ordered GaTe$_{0.5}$S$_{0.5}$ (space group R3m, #160) (pressure: 1 GPa) was studied in mBEEF, where its calculated band gap equals 0.98 eV.

Within HSE06, LiTlGeF$_{6}$ (space group P312, #149) is found to have a calculated band gap of 6.37 eV.

Within r2SCAN, La$_{3}$O$_{4}$Br (space group P4/mmm, #123) (lattice parameters set to Ac$_{3}$O$_{4}$Br values) is found to have a calculated band gap of 3.41 eV.

Cu2TlBSe4 (space group I-4) was studied in r2SCAN0, where its calculated band gap equals 1.91 eV.

Within HLE17, Ba2SrAl2As4 (space group C2/m) (on the lattice of Ba2CaAl2As4) is found to have a calculated band gap of 0.72 eV.

CGe$_{2}$Si$_{5}$ (space group I$\bar{4}$2m, #121) was studied in GW (G0W0@HSE06), where its calculated band gap equals 0.92 eV.

Au$_{2}$Ge$_{2}$BiSb (space group Pm, #6) (uniaxially strained by -1% along [001]) was studied in HSE06 (remark: doubtful: it relaxed to a cell whose proportions differ from the given one's by over 8%), where its calculated band gap equals 0.00 eV.

Within r2SCANh, ordered In$_{0.25}$Ga$_{0.75}$P$_{0.25}$As$_{0.75}$ (space group R3m, #160) is found to have a calculated band gap of 1.02 eV.